Computed values

With r²SCAN+rVV10 on rescaled rev-vdW-DF2 geometries, we obtain for Ni substituting for one Si atom at a depth of 3.4 Å in Si/Ti-terminated TiSi(210) (axes b < c < a) (remark: the same calculation in rev-vdW-DF2 missed its lab check on pure metals) a formation energy of substitutional Ni with respect to elemental solid Si and ferromagnetic bulk Ni of 0.87 eV and an E_segr from a like site at 5.0 Å depth to this site (negative if exothermic) of -0.07 eV.
Calculations on a single Sb_Ru defect in the first atomic layer of Al/Ru-terminated RuAl(110) with BEEF-vdW on rescaled rev-vdW-DF2 geometries (remark: the same calculation in rev-vdW-DF2 missed its lab check on pure metals) yield a substitution energy of Sb for Ru (Sb referenced to gas-phase SbH3 minus 3/2 H2, Ru to solid Ru) of -2.05 eV and an E_segr from a like site at 4.2 Å depth to this site (negative if exothermic) of -2.48 eV.
With RPBE on rescaled rev-vdW-DF2 geometries, we obtain for Zn_Al in NiAl(100) (Al-terminated, top-plane site) (remark: the same calculation in rev-vdW-DF2 missed its lab check on pure metals; the clean slab may be magnetic) an E_f(Zn_Al) with respect to solid Zn and Al of 0.03 eV.
With BEEF-vdW on rescaled rev-vdW-DF2 geometries, we obtain for Pt in place of one Ti atom 0.6 Å below the Si/Ti-terminated C54-TiSi2(131) surface (axes a < b < c) (remark: the same calculation in rev-vdW-DF2 missed its lab check on pure metals) an E_f(Pt_Ti) with respect to solid Pt and Ti of 0.13 eV and an E_segr from a like site at 4.6 Å depth to this site (negative if exothermic) of -0.80 eV.